Simulation summary

crystal & symmetry & system & theory & remark & result \\
\hline
β-Si3N4(0001) with 6.0 NH2 and 6.0 NH per nm² & - & band of the N-H stretch of weakly hydrogen-bonded NH bonded to two Si (mixed with the antisymmetric N-H stretch of weakly hydrogen-bonded NH2 bonded to Hf and Si; one mode per cell) at the reacting site after the step N-H* + Hf(NMe2)4 → N-Hf(NMe2)3* + HNMe2, 1.5 nm² cell & rev-vdW-DF2 & the product may have lower forms & mean length of the bonds involved in the stretch 1.022 angstrom \\
Cu & Fm-3m & decohesion at a (111) layer of aluminum atoms substituting for copper, 2.01 Al per nm² or 1 per 9 primitive cells of the plane, neutral cell, cut between atomic planes 2.06 Å apart & PBEsol on rescaled r2SCAN geometries & the same calculation in r2SCAN missed its lab check & change in relaxed work of separation per Al atom (bulk-to-surface segregation energy, negative if embrittling) -0.20 eV; change in relaxed work of separation ΔW_sep/W_sep,0 relative to the pure crystal -2.0 % \\
m-ZrO2(-111) fluorinated to 18.0 F per nm² & - & reaction Zr(OCH3)2* + 2 F* → Zr vacancy + ZrF2(OCH3)2(g) at a top Zr atom (originally bonded to 6 F; already out on the surface, 6.4 Å from its lattice site), in a rebuilt form of the surface, 1.33 nm² cell & RPBE//r2SCAN+rVV10 & not checked against measurements; includes a rearrangement of the surface; the surface has many rebuilt forms, and lower ones may exist; the surface is metastable, as it has a lower form & etch product desorption energy -1.25 eV \\
bare C54-TiSi2(001) & - & O atom (in C6O5W; bonded to C; O-C 1.14 Å) of reacted W(CO)6 (split into C6O5W (on Si and Ti) and O (on Si and Ti)), coverage 0.64 per nm² & RPBE ΔSCF on r2SCAN+rVV10 geometries & its lab check passed, but had no case like this; the thin slab distorts; the surface is metastable, as it has a lower form; other products may be lower & O 1s core-level binding energy relative to EF (calibrated against one experimental peak) 533.18 eV \\